* NaScS2 in R-3m, temperature: 300, bands: hse06, doping: 18: Boltzmann transport at a constant relaxation time (r²SCAN's bands fitted to HSE06's, without spin-orbit coupling) n-type Seebeck coefficient S at 10¹⁸ cm⁻³ and 300 K (CRTA) -565 μV K⁻¹, m_c* (electrons, n = 10¹⁸ cm⁻³, T = 300 K) 0.66 m0, N_v*K* at 300 K and an electron density of 10¹⁸/cm³ 4.3, (S²σ)_max for electron doping (CRTA, τ = 10 fs, T = 300 K) 14.7 μW/(cm K²), maximum n-type power factor along the best axis at 300 K (τ = 10 fs) 17.4 μW/(cm K²), best-to-worst-axis S²σ ratio at 300 K, at the electron concentration that maximises the best-axis S²σ 1.9